Simulation summary

transition-state theory on HSE06-D3(BJ)//r2SCAN+rVV10 run on a-SiO2 with an OH site density of 4.1 sites/nm², bis(ethylcyclopentadienyl)ruthenium adsorbed on a full inhibitor layer of pivalic acid (bound by tBuCOOH + OH* → C5H9O2* + H2O; 2.8 per nm²), less one molecule per cell,, supercell area 1.45 nm², p_gas = 10 Pa (remark: not checked against measurements; one patch of a glass that a learned potential made; the slab has a lower form; with estimated vibrations) finished: log10 of the fractional coverage of physisorbed or chemisorbed intact molecules in equilibrium with the gas at 250 °C, not counting reactions = -5.4
transition-state theory on rev-vdW-DF2//r2SCAN+rVV10 run on bare tungsten(110), (cyclopentadienyl)tris(dimethylamido)hafnium adsorbed on a full inhibitor layer of trichloro(propyl)silane (bound by Si(nPr)Cl3 → SiC3H7* + 3 Cl*; 1.3 per nm²), supercell area 1.48 nm², p_gas = 10 Pa (remark: not checked against measurements; the inhibitors move aside, over an unknown barrier; with estimated vibrations) finished: log10 of the fractional coverage of physisorbed or chemisorbed intact molecules in equilibrium with the gas at 250 °C, not counting reactions = -11.3